Calculated properties

According to PBEsol on HSE06 geometries, a gold dopant on a silicon site (Au_Si) in 4H-silicon carbide (4H polytype, charge -2, spin 1/2, on the hexagonal site of Si, about Cs symmetry, nucleus: Si with 4 C at 1.80 to 1.90 Å, 3.12 Å from the atom with the most spin, mean of 2 alike) (remark: the isotropic part lacks core polarization) has an isotropic hyperfine interaction with the ²⁹Si nucleus of -10.1 MHz and a b(²⁹Si) (A∥ = a + 2b) of -0.77 MHz.